* Ge_Ga in free-standing monolayer GaSe: HSE06 hybrid DFT (remark: a lower bound, as the guest's own compounds aren't counted; not checked against measurements) formation energy when neutral (Ga-rich, with Ge from diamond-structure Ge) 2.04 eV, formation energy when neutral (Se-rich, with Ge from diamond-structure Ge) 0.62 eV
* reaction NH3* → NH2* + H* on Ru(0001) precovered with 0.6 cymene per nm², 1.59 nm² cell, cymene: p-cymene: optB88-vdW//rev-vdW-DF2 (remark: the same calculation in rev-vdW-DF2 missed its lab check on clean surfaces' barriers; the clean surface's cell may differ in width) energy of the transition state less that on the clean surface, both relative to the gas 0.18 eV